Calculated properties

Crystal  Symmetry  Case  Method  Remark  Result
Ga2TeS  -  neutral Ga vacancy (next to 1 Ga and 3 S) in a sheet, 48-atom cell  DFT (LDA)  doubtful  work function Φ 5.2 eV
Zn3Ni2Ti2 (0001)  #166  12.4 Å film  DFT-HSE06  -  calculated band gap 0.0 eV
CdHg3Se4  Pmn21  I substituting for Se (site 1 of 3), 1 in 16  DFT-PBEsol  -  calculated energy separation between the highest filled and lowest empty states 0.000 eV
D03 Fe3Ga  Fm-3m  Hg substituting for Ga, 25% Hg  DFT (LDA)  -  total spin moment per cell 26.24 μB; maximum local spin moment 2.506 μB
Ga2Sc2La (100)  #139  8.8 Å film  DFT-r2SCAN  -  ⟨d_NN⟩ 2.744 Å; slab thickness between the outermost nuclei 6.638 Å; min. internuclear distance 2.414 Å
AcCN2F (010)  #11  12.3 Å film  DFT-HSE06  -  calculated band gap 4.3 eV
CdZn4SeTe4  Imm2  -  DFT-r2SCAN  -  hole effective mass m_h* harmonically averaged over directions 0.254 m_e
Sc2BiSe  R-3m  In substituting for Sc, 1 in 14  DFT-PBEsol  -  substitution energy E_sub 2.5 eV
AgKF4  #140  Hg replacing Ag, 1 in 4  DFT (LDA)  -  total spin moment per cell 1 μB; maximum local spin moment 0.329 μB
CuTl2AsO4  #4  Sb replacing As, 1 in 4  DFT (LDA)  doubtful: it includes the strain energy of another functional's geometry  substitution energy E_sub 1.3 eV
Ag2MgTeSe4  #74  Li replacing Mg, 1 in 4  DFT-PBEsol  -  substitution energy E_sub 0.7 eV
PtY2Si3  #191  Hf replacing Y (next to 12 Si), 1 in 8  BEEF-vdW  -  electronic DOS in a window of about ±0.4 eV centered on the Fermi energy 0.333 states/eV per atom
CaAs2  #11  -  MACE-MPA-0 (machine-learned potential)  -  K_0 48 GPa
SnCu2Sr (11-20)  #166  8.9 Å film  WC  -  electronic DOS in a window of about ±0.2 eV centered on the Fermi energy 0.366 states/eV per atom
Pt5Co3 (110)  #123  5.7 Å film  HSEsol  doubtful: it includes the strain energy of another functional's geometry  specific surface energy 2.3 J/m2
AlZnIr2 (110)  #225  12.7 Å film  DFT-r2SCAN  -  work function Φ 5.0 eV
Al2EuGe2 (11-20)  #164  8.4 Å film  DFT-HSE06  -  magnetic moment 1.4 μB/atom
Nb2Au3  I4/mmm  (110) surface, 4.1 Å film  DFT-r2SCAN  -  specific surface energy 1.7 J/m2
SnGeSSe3  #2  Te replacing Se (site 1 of 3), 1 in 12  optB88-vdW  -  calculated energy separation between the highest filled and lowest empty states 0.000 eV
Ca2RhIn3  P63/mmc  neutral In interstitial, 36-atom cell  DFT-HSE06  -  electronic DOS in a window of about ±0.4 eV centered on the Fermi energy 0.343 states/eV per atom
SrSnS2  P21/m  (010) surface, 10.4 Å film  HSE12s  -  calculated smallest direct gap 1.105 eV
IrCo3Te8  C2/m  sheet, 1 layer  rVV10  -  energy of cleavage 0.8 J/m2
MoWNbTa (110)  #99  6.8 Å film  DFT-PBEsol  -  electronic DOS in a window of about ±0.2 eV centered on the Fermi energy 1.046 states/eV per atom
Ba6Na16N  #229  neutral antisite Ba on the Na sublattice (6-fold site), 46-atom cell, from the pure elements  DFT-HSE06  doubtful: it includes the strain energy of another functional's geometry  E_f 0.5 eV